Tl3GeTe3 (P-1): calculated and measured properties

### Density
| source | value | notes |
|---|---|---|
| r2SCAN+rVV10 | 7.51 g/cm³ | calculated |
| r2SCAN | 7.13 g/cm³ | calculated |
| expt. | 7.68 g/cm³ | triclinic, calculated from X-ray cell |
| expt. | 7.61 g/cm³ | experimental density, not X-ray |